Calculated properties

[PBEsol] PdCo6 in C2/m: energy of formation = 0.1 eV/atom
[WC] Pd4Cu3Sn2 in C2/m, +2% (100) biaxial strain: density of states within about 0.2 eV of the Fermi level = 0.299 states/eV per atom